hafnium molybdenum carbide Hf5MoC4 (No. 164), at 2 GPa
functional: vdW-DF-cx
near-Fermi-level density of states (DOS, window half-width ≈ 0.2 eV): 0.372 states/eV per atom

ordered Hf0.25Ti0.75Si (No. 6), +1% biaxial strain in the (001) plane
functional: PBEsol
near-Fermi-level density of states (DOS, window half-width ≈ 0.2 eV): 0.292 states/eV per atom
strain energy E_s: 2.667 meV/atom
average in-plane normal stress (+ tensile, − compressive): 2.844 GPa

SbBN2 (No. 156)
functional: SCAN
near-Fermi-level density of states (DOS, window half-width ≈ 0.2 eV): 0.223 states/eV per atom
mean Fermi velocity ⟨v_F⟩: 4.623 10⁵ m/s

intermetallic AuAg3 (No. 194)
functional: r2SCAN
near-Fermi-level density of states (DOS, window half-width ≈ 0.2 eV): 0.274 states/eV per atom

HfZrTi2N4 (Pmm2)
functional: LAK
near-Fermi-level density of states (DOS, window half-width ≈ 0.2 eV): 0.268 states/eV per atom

rocksalt ScN, on the lattice of HfN
functional: LDA
near-Fermi-level density of states (DOS, window half-width ≈ 0.2 eV): 0.032 states/eV per atom

HfMoSe3Te (No. 156)
functional: optB88-vdW
near-Fermi-level density of states (DOS, window half-width ≈ 0.2 eV): 0.330 states/eV per atom

HgGeSe2 (P-6m2)
functional: r2SCAN+rVV10
near-Fermi-level density of states (DOS, window half-width ≈ 0.2 eV): 0.310 states/eV per atom

B1 HfN
functional: LDA
near-Fermi-level density of states (DOS, window half-width ≈ 0.2 eV): 0.309 states/eV per atom

titanium niobium nitride TiNbN2 (No. 123), -2% uniaxial strain along [100]
functional: rVV10
near-Fermi-level density of states (DOS, window half-width ≈ 0.2 eV): 0.495 states/eV per atom
mean Fermi velocity ⟨v_F⟩: 7.346 10⁵ m/s
uniaxial tensile stress (negative in compression): -6.024 GPa

Mg6SnP (Amm2)
functional: rSCAN
remark: doubtful
near-Fermi-level density of states (DOS, window half-width ≈ 0.2 eV): 0.341 states/eV per atom

B2 NiMn (Pm-3m)
functional: LDA
near-Fermi-level density of states (DOS, window half-width ≈ 0.2 eV): 1.059 states/eV per atom
mean Fermi velocity ⟨v_F⟩: 3.003 10⁵ m/s
spin polarisation near the Fermi level: -28.73 %
largest atomic spin magnetic moment: 3.139 μB

tantalum tin sulfide TaSnS4 (No. 187)
functional: r2SCAN+D3(BJ)
near-Fermi-level density of states (DOS, window half-width ≈ 0.2 eV): 0.470 states/eV per atom

BaPbZrNbO6 (No. 25)
functional: PBE
near-Fermi-level density of states (DOS, window half-width ≈ 0.2 eV): 0.310 states/eV per atom

B2 RhAl
functional: WC
near-Fermi-level density of states (DOS, window half-width ≈ 0.2 eV): 0.262 states/eV per atom
mean Fermi velocity ⟨v_F⟩: 5.212 10⁵ m/s

intermetallic MnCoAl2 (No. 123), +2.4% biaxial strain in the (110) plane, other dimensions held
functional: PBEsol
near-Fermi-level density of states (DOS, window half-width ≈ 0.2 eV): 0.716 states/eV per atom
mean Fermi velocity ⟨v_F⟩: 2.685 10⁵ m/s
spin polarisation near the Fermi level: -67.73 %
largest atomic spin magnetic moment: 1.704 μB
strain energy E_s: 16.03 meV/atom
average in-plane normal stress (+ tensile, − compressive): 8.198 GPa

intermetallic SrCaCr2Bi4 (No. 99)
functional: PBE
remark: not the ground state; doubtful
near-Fermi-level density of states (DOS, window half-width ≈ 0.2 eV): 0.553 states/eV per atom

hcp Ag (P63/mmc)
functional: WC
near-Fermi-level density of states (DOS, window half-width ≈ 0.2 eV): 0.285 states/eV per atom

TiGeSi (No. 15), +1.5% uniaxial strain along [100], other dimensions held
functional: PBE
near-Fermi-level density of states (DOS, window half-width ≈ 0.2 eV): 0.367 states/eV per atom
strain energy E_s: 2.479 meV/atom
uniaxial tensile stress (negative in compression): 3.679 GPa

ZrSi3C4 (No. 6), at 3 GPa
functional: GFN1-xTB (tight binding)
remark: doubtful: it relaxed to a cell whose proportions differ from the given one's by over 8%
near-Fermi-level density of states (DOS, window half-width ≈ 0.2 eV): 0.421 states/eV per atom

TaMoP2Cl2 (No. 187), at 1 GPa
functional: LDA
near-Fermi-level density of states (DOS, window half-width ≈ 0.2 eV): 0.651 states/eV per atom

titanium cobalt silicide TiCoSi4 (No. 22), at 20 GPa
functional: PBEsol
near-Fermi-level density of states (DOS, window half-width ≈ 0.2 eV): 0.631 states/eV per atom

Ir2PtCoSi4 (Pm)
functional: PBEsol
near-Fermi-level density of states (DOS, window half-width ≈ 0.2 eV): 0.265 states/eV per atom

Si2CGe (Pmn21), +0.75% biaxial strain in the (001) plane
functional: GFN1-xTB (tight binding)
remark: doubtful: it relaxed to a cell whose proportions differ from the given one's by over 8%
near-Fermi-level density of states (DOS, window half-width ≈ 0.2 eV): 0.063 states/eV per atom
strain energy E_s: 1.510 meV/atom
average in-plane normal stress (+ tensile, − compressive): 2.027 GPa